{"formula": "TaMo", "sg": "C2/m", "case": "(010) surface, 4.5 Å film", "xc": "DFT-HSE06", "remark": "doubtful: it includes the strain energy of another functional's geometry", "surface energy γ [J m⁻²]": 3.05}
{"formula": "V5Sn", "sg": "Cmmm", "case": "(100) surface, 4.3 Å film", "xc": "DFT-r2SCAN", "surface energy γ [J m⁻²]": 2.13}
{"formula": "SrRuIrSi2", "sg": "I-4m2", "case": "(100) surface, 12.5 Å film", "xc": "DFT-PBEsol", "surface energy γ [J m⁻²]": 1.95}
{"formula": "RbK2P", "sg": "Fm-3m", "case": "(110) surface, 8.4 Å film", "xc": "DFT-HSE06", "surface energy γ [J m⁻²]": 0.31}
{"formula": "Pd2AsTe", "sg": "P21/c", "case": "(001) surface, 8.6 Å film", "xc": "DFT-r2SCAN", "surface energy γ [J m⁻²]": 0.75}
{"formula": "Mg7Sn", "sg": "I4/mmm", "case": "(100) surface, 11.2 Å film", "xc": "DFT-HSE06", "remark": "doubtful: it includes the strain energy of another functional's geometry", "surface energy γ [J m⁻²]": 0.73}
{"formula": "RhPd4Ni4", "sg": "I4/mmm", "case": "(110) surface, 16.8 Å film", "xc": "DFT-PBEsol", "surface energy γ [J m⁻²]": 1.93}
{"formula": "(100)-oriented MgIrGe surface", "sg": "No. 129", "case": "12.2 Å thin film", "xc": "DFT (LDA)", "remark": "doubtful: it includes the strain energy of another functional's geometry", "surface energy γ [J m⁻²]": 1.51}
{"formula": "InAl2N3", "sg": "Imm2", "case": "(100) surface, 9.6 Å film", "xc": "DFT-r2SCAN", "surface energy γ [J m⁻²]": 2.02}
{"formula": "(010)-oriented Mg₂Pd₃Zn₄ surface", "sg": "No. 12", "case": "3.9 Å thin film", "xc": "optB88-vdW", "remark": "doubtful: it includes the strain energy of another functional's geometry", "surface energy γ [J m⁻²]": 1.32}
{"formula": "(100)-oriented Pt₈Ni surface", "sg": "No. 139", "case": "8.2 Å thin film", "xc": "SevenNet-0 (machine-learned potential)", "surface energy γ [J m⁻²]": 1.88}
{"formula": "(100)-oriented Rb₂CdF₂Cl₂ surface", "sg": "No. 139", "case": "4.6 Å thin film", "xc": "r2SCAN+D3(BJ)-ATM", "surface energy γ [J m⁻²]": 0.36}
{"formula": "(010)-oriented ScInAlN₃ surface", "sg": "No. 15", "case": "14.0 Å thin film", "xc": "TM", "remark": "doubtful: it includes the strain energy of another functional's geometry", "surface energy γ [J m⁻²]": 2.39}
{"formula": "(100)-oriented La₅GaSe₄ surface", "sg": "No. 87", "case": "4.8 Å thin film", "xc": "MACE-MPA-0 (machine-learned potential)", "surface energy γ [J m⁻²]": 0.78}
{"formula": "VMoMnFeAl", "sg": "R3m", "case": "(11-20) surface, 8.1 Å film", "xc": "DFT-HSE06", "remark": "doubtful: it includes the strain energy of another functional's geometry", "surface energy γ [J m⁻²]": 3.00}
{"formula": "(100)-oriented Ga₂Sn₂Bi surface", "sg": "No. 127", "case": "12.8 Å thin film", "xc": "DFT-HSE06", "remark": "doubtful: it includes the strain energy of another functional's geometry", "surface energy γ [J m⁻²]": 0.33}
{"formula": "(010)-oriented CrPdAs surface", "sg": "No. 62", "case": "5.7 Å thin film", "xc": "DFT-r2SCAN", "surface energy γ [J m⁻²]": 1.25}
{"formula": "(100)-oriented Cu₇Al₃ surface", "sg": "No. 12", "case": "12.8 Å thin film", "xc": "HISS", "remark": "doubtful: it includes the strain energy of another functional's geometry", "surface energy γ [J m⁻²]": 1.73}
{"formula": "(101̄0)-oriented CoNi₃ surface", "sg": "No. 166", "case": "6.4 Å thin film", "xc": "MEAM (force field)", "surface energy γ [J m⁻²]": 1.95}
{"formula": "(001)-oriented Ru₂Si surface", "sg": "No. 12", "case": "10.8 Å thin film", "xc": "HSE12s", "remark": "doubtful: it includes the strain energy of another functional's geometry", "surface energy γ [J m⁻²]": 2.45}
{"formula": "(110)-oriented Cr₂Co surface", "sg": "No. 139", "case": "8.5 Å thin film", "xc": "DFT-HSE06", "remark": "doubtful: it includes the strain energy of another functional's geometry", "surface energy γ [J m⁻²]": 3.62}
{"formula": "(101̄1)-oriented Ta₆Al₇ surface", "sg": "No. 166", "case": "13.1 Å thin film", "xc": "PET-OMat-S (machine-learned potential)", "surface energy γ [J m⁻²]": 1.92}
{"formula": "(101̄0)-oriented Ca₃ZnAl₃Sn₂ surface", "sg": "No. 189", "case": "6.3 Å thin film", "xc": "PET-OMat-S (machine-learned potential)", "surface energy γ [J m⁻²]": 0.73}
{"formula": "(110)-oriented PtAu₄Cu₅ surface", "sg": "No. 123", "case": "7.9 Å thin film", "xc": "r2SCAN+rVV10+SOC", "remark": "doubtful: it includes the strain energy of another functional's geometry", "surface energy γ [J m⁻²]": 1.85}
{"formula": "Ac2S2Te", "sg": "P-3m1", "case": "(11-20) surface, 7.3 Å film", "xc": "r2SCAN+D4", "surface energy γ [J m⁻²]": 0.81}
{"formula": "HfTa6Mo2", "sg": "C2/m", "case": "(100) surface, 9.8 Å film", "xc": "rev-vdW-DF2", "remark": "doubtful: it includes the strain energy of another functional's geometry", "surface energy γ [J m⁻²]": 3.31}
{"formula": "(100)-oriented SmOBr surface", "sg": "No. 129", "case": "3.9 Å thin film", "xc": "DFT-r2SCAN", "surface energy γ [J m⁻²]": 0.41}
{"formula": "(0001)-oriented Mg₄PdZn₂ surface", "sg": "No. 166", "case": "7.2 Å thin film", "xc": "DFT (LDA)", "remark": "doubtful: it includes the strain energy of another functional's geometry", "surface energy γ [J m⁻²]": 0.86}
{"formula": "(010)-oriented CsZnAs surface", "sg": "No. 12", "case": "6.3 Å thin film", "xc": "DFT-HSE06", "surface energy γ [J m⁻²]": 0.40}
{"formula": "(100)-oriented Y₂RhSn surface", "sg": "No. 11", "case": "11.6 Å thin film", "xc": "HISS", "remark": "doubtful: it includes the strain energy of another functional's geometry", "surface energy γ [J m⁻²]": 1.12}
{"formula": "(010)-oriented ordered Zr₀.₄Ti₀.₆N surface", "sg": "No. 71", "case": "6.6 Å thin film", "xc": "PET-OMat-S (machine-learned potential)", "surface energy γ [J m⁻²]": 1.11}
{"formula": "(110)-oriented Ga₂SiS surface", "sg": "No. 122", "case": "5.9 Å thin film", "xc": "DFT-HSE06", "surface energy γ [J m⁻²]": 0.75}